Calculated properties

Crystal & Space group & Theory & E_f [eV per atom] \\
\hline
antiperovskite La3AlN & Pm-3m & SCAN & -0.9 \\